| Compound | Space group | System | Theory | Formation enthalpy [eV] |
|---|---|---|---|---|
| K₃Nb₂BiO₉ | P-3m1, no. 164 | neutral potassium vacancy defect (site 1 of 2), 30-atom cell, μi = μi(pure element) | r2SCAN meta-GGA | 5.13 |